DFT results

formula  space group  theory  colour CIELAB (L*)  colour CIELAB (a*)  colour CIELAB (b*)  colour CIELAB (C*)
CoPt4Be  P4/mmm  DFT (r2SCAN)  85  1  3  3
Rh6AuGa5  Cmmm  DFT (r2SCAN)  76  0.00  0.00  0.00
Y2AgBi4  P-4m2  r2SCAN+rVV10  74  1  -4  4
ZrPd5Sn  P4/mmm  DFT (r2SCAN)  84  -3  4  5
SrPtGa3  Cmcm  DFT (r2SCAN)  82  0.00  8  8
Sc4C2SbTe  P-6m2  DFT (r2SCAN)  72  -5  7  8
YAg2Zn  Cmcm  DFT (r2SCAN)  86  -3  12  13
Ag2InGa6  C2/m  DFT (r2SCAN)  92  -1  0.00  1
HfPdZnIn  F-43m  DFT (r2SCAN)  74  3  5  6
LaScAu4Al2  R-3m  DFT (r2SCAN)  80  5  8  10
Y5NS5  C2/m  DFT (r2SCAN)  33  13  -17  21
NiPd3Sb8  R-3  DFT (r2SCAN)  84  1  -1  1
Y2CoCuGe4  Amm2  DFT (r2SCAN)  76  3  -1  3
Y4FeGa12  Im-3m  DFT (r2SCAN)  83  1  -1  1
Ti5Pd4P4  I4/m  DFT (r2SCAN)  77  1  5  5
AgGa8Al2  P4/mmm  DFT (r2SCAN)  96  0.00  -1  1